Simulation summary

| Formula | Symmetry | Method | Remark | E_form [eV/atom] | lab value |
|---|---|---|---|---|---|
| MgHg4S3Te2 | R3m | r2SCAN+rVV10 | - | -0.35 | - |
| trigonal CsK₂Cl₃ | P-3m1 | r2SCAN | - | -2.23 | - |
| tetragonal Pt₄NiAu | P4/mmm | LDA | doubtful: it includes the strain energy of another functional's geometry | 0.01 | - |
| orthorhombic W₆B₃C | Amm2 | PBEsol | - | -0.11 | - |
| cubic Ag₇Sn | Fm-3m | LDA | - | 0.00 | - |
| BiSbSTe2 | P2/m | SCAN+rVV10 | - | -0.20 | - |
| YRuSi | P4/nmm | PBEsol | - | -0.86 | - |
| tetragonal CaMgIn | I4/mmm | LDA | - | -0.36 | - |
| orthorhombic VRu₃ | Pmm2 | MACE-MPA-0 (machine-learned potential) | - | -0.10 | - |
| orthorhombic Cd₃S₂Se | Immm | MACE-MPA-0 (machine-learned potential) | - | -0.50 | - |
| tetragonal LaMo₂Si₂C | P4/mmm | HSE06 | - | -0.53 | - |
| monoclinic Ca₂SiF₈ | C2/m | PBEsol+D3 | - | -3.75 | - |
| PdNiP | P-62m | MACE-MPA-0 (machine-learned potential) | - | -0.47 | - |
| hexagonal LiBaP | P6₃/mmc | TPSS | - | -1.04 | - |
| orthorhombic Lu₃GaInN₅ | Imm2 | r2SCAN | - | -1.18 | - |
| Ti2HfNbC4 | P4mm | HSE06 | - | -0.93 | - |
| trigonal AuAs | P-3m1 | SCAN | doubtful: it includes the strain energy of another functional's geometry | -0.05 | - |
| monoclinic Ga₄Al₂AsP₅ | Cm | optPBE-vdW | - | -0.49 | - |
| tetragonal Ag₂InAlSe₄ | I-4 | HSE06 | - | -0.67 | - |
| trigonal HfZrTiN₃ | P3m1 | HSE06 | doubtful: it includes the strain energy of another functional's geometry | -1.78 | - |
| trigonal Sc₂GaAl₃P₆ | P31m | PET-OMat-S+D3(BJ) (machine-learned potential) | - | -0.60 | - |
| W2Ru2GeSi7 | P4mm | PBEsol | - | -0.34 | - |
| monoclinic calcium metaniobate | C2/m | LDA | doubtful: it includes the strain energy of another functional's geometry | -3.24 | CaNb2O6 (Pbcn): formation enthalpy -2675.2 kJ/mol (298 K) |
| triclinic Cd₂PbSiPAs₃ | P1 | LDA | doubtful: it includes the strain energy of another functional's geometry | -0.01 | - |
| Sc3GaAlN5 | R3m | PET-OMat-S (machine-learned potential) | - | -1.33 | - |
| monoclinic indium(III) chloride | C2/m | r2SCAN+D3(BJ) | - | -1.45 | formation enthalpy -128.4 kcal/mol (298 K) |
| tetragonal BaCaCu | P4/nmm | r2SCAN | - | 0.05 | - |
| Zr2Cu2GeSiAs2 | P-4m2 | r2SCAN | - | -0.67 | - |
| monoclinic RbTaOI₄ | C2 | rSCAN | doubtful: it includes the strain energy of another functional's geometry | -1.49 | - |
| rhombohedral SbInTe₂ | R-3m | PBEsol | - | -0.17 | - |
| orthorhombic Y₂Cu₂Ga | Cmmm | MACE-MPA-0 (machine-learned potential) | - | -0.41 | - |
| hexagonal ordered Mg₀.₅Zn₁.₅Pt | P6/mmm | r2SCAN | - | -0.52 | - |